We ran r2SCAN on an O atom (neighbours Ga at 1.90 Å (which has 4 O), In at 2.20 Å (7 O), In at 2.21 Å (6 O), In at 2.57 Å (6 O); 3.27 Å from the defect) at an O vacancy (charge 0; the missing O was bonded to 2 Ga and 1 Zn; nearest metals Ga at 1.4 Å, Zn at 1.4 Å, Ga at 2.1 Å, Zn at 3.5 Å and Zn at 3.6 Å) in amorphous InGaZnO4 cooled from the melt at 3 K/ps (remark: not checked against measurements; a learned potential made the glass; with the core hole its sign may differ) and found that its O 1s binding energy shift without final-state effects, relative to the O average in the defect-free film is -0.36 eV and its O 1s BE shift (initial state only, same atom, defective minus pristine) is -0.64 eV.